Computed values

Task: estimate the HSE06 + spin-orbit coupling result for defect chalcopyrite zinc indium telluride.
Answer: S_undoped(900 K) with DOS scattering -679 uV/K

Task: estimate the r2SCAN meta-GGA result for AgAlTeS (I212121) (remark: signs depend on the cell's orientation).
Answer: second-order NLO tensor element d14 -11.6 pm/V